Computed values

Calculations on the (11-20) facet of iridium boride IrB3 (P63/mmc, No. 194) (4.4 Å thick film) with HSE yield a calculated energy band gap of 0.0 eV.
Calculations on Pd substituting for Rh in Ir5Rh (Amm2) (1 in 6) with GGA-PBEsol yield a substitution energy of 0.4 eV.